PBEsol gives In3P2As (Pmm2) (+2% equibiaxial strain in (001)) a volume of 26.7 Å³/atom.